First-principles data

formula & space group & theory & volume [Å³/atom] \\
\hline
C$_{14}$H$_{14}$Br$_{4}$O$_{5}$ & P$\bar{1}$, #2 & r²SCAN+rVV10 & 11.3 \\